DFT results

[PBEsol+DMFT] SiCoGe in Pnma, no. 62, ε = +2% along [010], all other strain components zero: highest long-lived on-site d-electron moment in the paramagnetic (PM) phase = 0.150 μB, instantaneous d-shell moment (maximum over sites) = 1.345 μB, quasiparticle mass renormalisation = 1.278
[PBEsol+DMFT] SbFeO₃ in R3c, no. 161 (remark: not the ground state): highest long-lived on-site d-electron moment in the paramagnetic (PM) phase = 4.708 μB, instantaneous d-shell moment (maximum over sites) = 4.734 μB
[PBEsol+DMFT] Mn₂Fe₃Co₂Pt in C2/m, no. 12: highest long-lived on-site d-electron moment in the paramagnetic (PM) phase = 3.371 μB, instantaneous d-shell moment (maximum over sites) = 3.571 μB
[PBEsol+DMFT] tetragonal CrB in I41/amd, at 5 GPa: highest long-lived on-site d-electron moment in the paramagnetic (PM) phase = 0.170 μB, instantaneous d-shell moment (maximum over sites) = 1.860 μB, quasiparticle mass renormalisation = 1.230